DFT results

Formula  System  Method  Remark  Classical barrier to hole trapping by the defect in charge state 0, from configuration-coordinate curves [eV]  Activation barrier for capture of a hole at charge 0, Marcus model [eV]
bixbyite Y₂O₃  Ti_Y defect, Y site, CN = 6 (O), d_avg = 2.28 Å, M = 0 μB (q = +1), 1 μB (q = 0)  HISS  the host also self-traps holes; such barriers missed their lab check, and real ones can be far lower  1.20  1.11